formula; symmetry; system; theory; defect formation energy [eV]
Cd4HgZnS6; P3m1; neutral cadmium self-interstitial, pure-element reservoirs, 36-atom supercell; PBEsol; 1.50